Mn at the Σ5 (001) twist grain boundary in fcc Cu, substituting for Cu, 1.56 solute atoms per nm² by DFT-LDA => magnetic moment of the Mn solute 3.66 μB
Mn at the Σ9 (221)[1-10] symmetric tilt grain boundary in bcc Mo, on Mo sites, solute coverage 1.12 atoms/nm² by DFT (PBEsol) (remark: the functionals differ on the solute's moment) => magnetic moment of the Mn solute 0.00 μB
Mn-for-Ti substitution at the (113) twin boundary of C54-TiSi₂, solute density 2.79 per nm², axis labels chosen so that a < b < c by r2SCAN meta-GGA (remark: the functionals differ on the solute's moment) => magnetic moment of the Mn solute 1.71 μB